- monoclinic CdPb6S8Sn (P2/m, monoclinic), neutral sulfur-site vacancy (V_S) (next to 2 Cd and 4 Pb), 32-atom cell, from the pure elements: r2SCAN defect formation energy 2.59 eV
- tetragonal ordered Mg0.875Zn0.125O (P4/mmm, tetragonal), neutral magnesium-site vacancy (V_Mg) (site 4 of 4), 32-atom cell: SCAN total magnetization of the cell 2.002 μB, maximum spin magnetic moment on a single atom 0.185 μB
- C40 Si2W, rhodium replacing silicon (Rh_Si), 1 in 18: vdW-DF-cx (remark: doubtful: it includes the strain energy of another functional's geometry) substitution energy 0.19 eV
- tetragonal AlIrSc2 (110) (P4/mmm, tetragonal), 9.3 Å film: r2SCAN calculated band gap 0.00 eV
- BaAuO2 (R-3m), (11-20) surface, 10.4 Å film: PBEsol N(E) within ~0.2 eV of EF 1.536 states/eV per atom
- orthorhombic Al2CuNi2Ti (Amm2, orthorhombic): r²SCAN+rVV10 (remark: doubtful: it includes the strain energy of another functional's geometry) formation enthalpy -0.42 eV/atom
- monoclinic AgLa2Si2 (C2/m, monoclinic): PET-OMAD-S (machine-learned potential) bulk modulus 67 GPa
- monoclinic Co4FeNi8 (C2/m, monoclinic): BEEF-vdW calculated band gap 0.00 eV
- tetragonal Co2Ni3 (I4/mmm, tetragonal): HSE06 (remark: doubtful: it includes the strain energy of another functional's geometry) formation enthalpy -0.07 eV/atom
- tetragonal Br2Cl4Fr2Po (I4/mmm, tetragonal): HSE12 conduction-band effective mass 0.65 mₑ
- monoclinic BrF2NaSn (001) (P2_1/m, monoclinic), 7.7 Å film: HSE06 (remark: doubtful: it includes the strain energy of another functional's geometry) surface energy γ 0.17 J/m²
- CrFeIr2 (Pmm2), neutral C interstitial, 32-atom cell: PBEsol (remark: doubtful: the cells may be in different spin or electronic states, so their differences needn't come from the stated change) N(E) within ~0.4 eV of EF 0.911 states/eV per atom
- monoclinic As2Te3: HSE06 calculated largest spacing between adjacent energy levels near the Fermi level 0.779 eV, calculated HOMO-LUMO gap 0.779 eV; vs observed: band gap 1.0 eV (monoclinic, 0 K)
- orthorhombic BaCaSi (010) (Pnma, orthorhombic), 5.0 Å film: rMS-RPBEl E_vac − EF 1.75 eV
- tetragonal MgRhY2 (P4/mmm, tetragonal), copper replacing magnesium (Cu_Mg), 1 in 8: PBEsol N(E) within ~0.4 eV of EF 0.773 states/eV per atom
- orthorhombic CaO2Pb3Po2 (Imma, orthorhombic): HSE06 formation energy referenced to the P4/nmm phases of Pb2OPo and Ca2OPo 75.86 meV per atom
- tetragonal Hf4InSn (P4/mcc, tetragonal): PBEsol bulk modulus 118 GPa
- monoclinic Ge4Mo3Si2 (C2/m, monoclinic), neutral molybdenum-site vacancy (V_Mo) (next to 5 Ge and 5 Si), 27-atom cell, from the pure elements: optB88-vdW (remark: doubtful: it includes the strain energy of another functional's geometry) defect formation energy 2.45 eV
- monoclinic HfN6Ti3Zr2 (P2/m, monoclinic), neutral carbon interstitial defect (C_i), 24-atom cell, from the pure elements: HSE06 (remark: doubtful: it includes the strain energy of another functional's geometry) defect formation energy 3.26 eV
- delta-Al3Pd2 (10-10), 18.2 Å film: PET-OMat-S (machine-learned potential) surface energy γ 1.65 J/m²
- tetragonal AgAu3La2Y6 (I4mm, tetragonal): PBEsol formation enthalpy -0.48 eV/atom
- trigonal ordered Hf0.25Zr0.5Ti0.25N (P3m1, trigonal): r2SCAN formation enthalpy -1.83 eV/atom
- tetragonal Al3Ru2 (I4/mmm, tetragonal): r2SCAN lattice constant a 3.076 Å, c 14.29 Å
- orthorhombic ordered Zr0.4Ti0.6N (010) (Immm, orthorhombic), 4.4 Å film: HSE06 (remark: doubtful) N(E) within ~0.2 eV of EF 0.396 states/eV per atom